Formula; Case; Method; Remark; Binding energy relative to 2 separated H interstitials 5.0 Å deep in amorphous SiO2 (positive for binding), with the Fermi level at the a-InGaZnO4 VBM [eV]
O vacancy with 2 added H near the a-SiO2/a-InGaZnO4 interface (model 2); 1.7 Å into the amorphous SiO2 from interface 1; DFT-r2SCAN; "one site in one model; includes a wider rearrangement of the stack; the passivant doesn't stay bonded at the defect; an unsure charge correction; its depth differs with its charge; not checked against measurements"; 2.35